Computed values

CdZn3O4 (space group Pmm2) / PET-OMat-S+D3(BJ) (machine-learned potential) / incompressibility 124 GPa